| Compound | Symmetry | Case | Theory | Remark | Result |
|---|---|---|---|---|---|
| C40 Sn₂Hf | - | r2SCAN structure | HSE06 + Boltzmann transport with a constant mean free path | the same calculation in r2SCAN missed its lab check; the mean Hall coefficient's sign depends on the scattering that is assumed | weak-field ordinary Hall coefficient at 295 K with the magnetic field along the a axis 0.981 ×10⁻¹⁰ m³/C; ordinary part of the weak-field Hall coefficient at 295 K for H//c (RH < 0 if electron-like) 0.992 ×10⁻¹⁰ m³/C; ordinary ⟨RH⟩ (295 K, B → 0, orientation average) 0.985 ×10⁻¹⁰ m³/C |
| cubic CuPt₇ | Fm3̄m, cubic | r2SCAN structure | PBEsol + Boltzmann transport with a constant relaxation time | the same calculation in r2SCAN missed its lab check on Hall coefficients for a constant mean free path; the mean Hall coefficient's sign depends on the scattering that is assumed | ordinary Hall coefficient for ωcτ ≪ 1 at 295 K (RH < 0 for electrons) -0.592 ×10⁻¹⁰ m³/C |